DFT results

[PBEsol on HSE06 geometries] 4H-SiC (P63mc), Ti on Si's site next to a vacancy of Si, 4H polytype, charge -2, spin 1, on the hexagonal site of Si and the quasi-cubic site of Si, about Cs symmetry, nucleus: Si with 4 C at 1.84 to 1.90 Å, 3.7 Å from the atom with the most spin, mean of 2 alike: net spin on the atom (in its Voronoi cell) = 0.013 electrons
[r²SCAN on HSE06 geometries] diamond cubic Si, Hf_i, charge +1, spin 3/2, about Td symmetry, nucleus: Si with 4 Si at 2.32 to 2.35 Å, 4.84 Å from the atom with the most spin, mean of 4 alike: net spin on the atom (in its Voronoi cell) = 0.014 electrons
[PBEsol on HSE06 geometries] ferroelectric orthorhombic HfO2, V_O, charge -1, spin 1/2, on the O site with 4 Hf at a mean 2.18 Å, about C1 symmetry, nucleus: Hf with 6 O at 2.05 to 2.23 Å, 3.22 Å from the atom with the most spin (remark: the electron may be partly the host's own): net spin on the atom (in its Voronoi cell) = 0.134 electrons
[r²SCAN on HSE06 geometries] α-quartz SiO2 (P3221), N on O's site next to P on Si's site, charge -1, spin 1/2, about C1 symmetry, nucleus: Si with 4 O at 1.61 to 1.62 Å, 3.03 Å from the atom with the most spin (remark: this charge is never the stable one): net spin on the atom (in its Voronoi cell) = 0.006 electrons
[PBEsol on HSE06 geometries] β-Si3N4, Sn_Si, charge -1, spin 1/2, about Cs symmetry, nucleus: Si with 4 N at 1.67 to 1.76 Å, 3.02 Å from the atom with the most spin, mean of 2 alike (remark: this charge is never the stable one): net spin on the atom (in its Voronoi cell) = 0.008 electrons
[HSE06] tetragonal rutile SnO2, H_i-V_Sn complex, charge -2, spin 1/2, about C1 symmetry, nucleus: Sn with 6 O at 2.02 to 2.07 Å, 2.07 Å from the atom with the most spin: net spin on the atom (in its Voronoi cell) = -0.007 electrons, net s spin on the atom (in its PAW sphere) = -0.005 electrons, net p spin on the atom (in its PAW sphere) = -0.008 electrons, net d spin on the atom (in its PAW sphere) = -0.001 electrons, net f spin on the atom (in its PAW sphere) = 0.003 electrons
[PBEsol on HSE06 geometries] sinoite (Si2N2O), H_i-P_Si complex, charge +1, spin 1/2, about C1 symmetry, nucleus: P with 1 O at 1.55 Å and 3 N at 1.64 Å, part of the defect, 3.09 Å from the atom with the most spin (remark: this charge is never the stable one): net spin on the atom (in its Voronoi cell) = 0.001 electrons
[HSE06] zinc blende Si0.5Ge0.5, V_Si, an ordered alloy, charge -3, spin 1/2, about C2v symmetry, nucleus: Ge with 4 Si at 2.40 to 2.41 Å, 4.16 Å from the atom with the most spin, mean of 4 alike: net spin on the atom (in its Voronoi cell) = 0.017 electrons, net s spin on the atom (in its PAW sphere) = 0.002 electrons, net p spin on the atom (in its PAW sphere) = 0.009 electrons, net d spin on the atom (in its PAW sphere) = 0.001 electrons
[DD-PBE0 on HSE06 geometries] zinc blende GaAs, V_Ga-V_As complex, charge +1, spin 1/2, about Cs symmetry, nucleus: Ga with 4 As at 2.41 to 2.51 Å, 4.6 Å from the atom with the most spin, mean of 2 alike (remark: sensitive to the k-mesh): net spin on the atom (in its Voronoi cell) = 0.000 electrons
[HSE06] bixbyite In2O3 (Ia-3), N on O's site next to interstitial F, charge -1, spin 1/2, about C1 symmetry, nucleus: F with 4 In at 2.22 to 2.41 Å and 4 O at 2.44 to 2.53 Å, part of the defect, 4.14 Å from the atom with the most spin (remark: a lower, rearranged state exists): net spin on the atom (in its Voronoi cell) = -0.001 electrons, net p spin on the atom (in its PAW sphere) = -0.001 electrons
[HSE06] zircon-type HfSiO4, F_O, charge 0, spin 1/2, about Cs symmetry, nucleus: F with 2 Hf at 2.09 to 2.24 Å and 1 O at 2.39 Å, part of the defect, 2.56 Å from the atom with the most spin (remark: this charge is never the stable one): net spin on the atom (in its Voronoi cell) = 0.000 electrons